Q: What does GFN1-xTB (tight binding) give for WS$_{2}$ (P2$_{1}$/c, No. 14) (-1% axial strain in the [001] direction)?
A: The DOS within ~0.4 eV of E$_{F}$ is 0.227 states/eV per atom, the energy difference ΔE with respect to the unstrained lattice is 0.794 meV per atom and the tension-positive uniaxial stress is -1.727 GPa.